First-principles data

compound; symmetry; case; method; remark; result
Cu6GaO8; I4/mmm; Co dopant on a Cu site, 1 of 12 replaced; r²SCAN+rVV10; doubtful: the run may have ended in a false, metastable or unconverged electronic or spin state; "spin polarisation near the Fermi level 26.71 %; total magnetic moment per cell 3.938 μ_B"
GdSnO; P4/nmm; -; r²SCAN; -; "spin polarisation near the Fermi level 7.02 %; maximum local spin moment 6.757 μ_B"
Co2MnSi; P4/mmm; neutral Mn vacancy, 32-atom host supercell; GGA-PBEsol; doubtful: the average over energy may be far from the value at the Fermi level itself, and can even change the other way; spin polarisation near the Fermi level 55.30 %
CuNi; P6_3/mmc; neutral Ni vacancy, 36-atom host supercell; r²SCAN+rVV10; -; "spin polarisation near the Fermi level -46.27 %; maximum local spin moment 0.514 μ_B"